[PBEsol] BaZn₂Sn₂ (100) in #129, 4.7 Å thick film: surface energy γ = 0.71 J/m²
[r2SCAN] wurtzite GaN in P63mc, (10-10) surface, 13.9 Å film: ionization potential (IP) = 5.95 eV [experimental value: GaN (P63mc): ionisation energy = 7.5 eV (p-type; sum of electron affinity and band gap)]
[HSE06@PBE] Ga2AlP2As in I-4m2, (100) surface, 7.8 Å film: computed direct gap E_g,dir = 2.384 eV
[LDA] zinc silicon nitride (112̄0) in #156, 9.2 Å thick film: EA = 4.46 eV
[PBEsol] ZrTi₂C in #194: ΔH_f = -0.50 eV per atom
[PBEsol] SrZn₃Cu₂ in #191: ΔH_f = -0.16 eV per atom
[LDA] Ti2CO in R-3m: density of electronic states g(E) within roughly 0.2 eV on either side of the Fermi level = 0.397 states/eV per atom, G_H = 161.8 GPa, Young's modulus (Voigt–Reuss–Hill average) = 403.5 GPa, c11 = 485.5 GPa, c12 = 159.5 GPa, c13 = 164.4 GPa
[WC] Pd in Fm-3m, (111) surface, 4.5 Å film (remark: doubtful): density of electronic states g(E) within roughly 0.2 eV on either side of the Fermi level = 2.276 states/eV per atom